First-principles data

(101) surface of α-cristobalite SiO₂ with a single-silanol density of 4.9 nm⁻², etch step (*O)2SiCl2 + HCl(g) + H2O(g) → (*O)SiCl3 + *OH + H2O(g) (HCl breaking the Si-O back bond, with H2O as the proton's relay; once the site has reacted with 1 HCl), in-plane cell area of 1.63 nm² / r2SCAN+rVV10 / d(Si–Cl) of the new bond in the product 2.01 Å / d(O–H) of the new bond in the product 0.96 Å